Simulation summary

Q: What does MACE-MPA-0 (machine-learned potential) give for rhombohedral V4Mo3 [R-3m, no. 166]?
A: The wavenumber of the lowest-lying optical phonon at the Brillouin zone centre (negative if imaginary) is 168.4 1/cm.